| Compound | Space group | Method | Hole conductivity effective mass (directional harmonic mean) [m_e] |
|---|---|---|---|
| HgTiO3 | R-3c | GGA-PBEsol | 3.522 |